| Formula | Symmetry | Method | Result |
|---|---|---|---|
| rhombohedral copper tin phosphide (Cu4SnP10) | R3m | DFT-r2SCAN | wavenumber of the lowest-lying optical phonon at the Brillouin zone centre (negative if imaginary) 68.13 cm⁻¹; average lattice thermal conductivity at room temperature 2.410 W/m-K; κ_lat ⊥ c at room temperature 2.249 W/m-K; c-axis phonon thermal conductivity κph at room temperature 2.733 W/m-K; orientation-averaged phonon thermal conductivity at room temperature for isotopically pure material 2.435 W/m-K |
| orthorhombic strontium cadmium oxide (Sr2CdO3) | Imm2 | DFT-HSE06 | wavenumber of the lowest-lying optical phonon at the Brillouin zone centre (negative if imaginary) -41.93 cm⁻¹ |